Simulation summary

compound, symmetry, case, method, calculated minimum direct energy gap [eV], harmonic mean of the directional hole effective masses [m₀]
tetragonal Ba3OP2Zn, "P4/mmm, #123", at 3 GPa, HSE06, 1.095, 0.342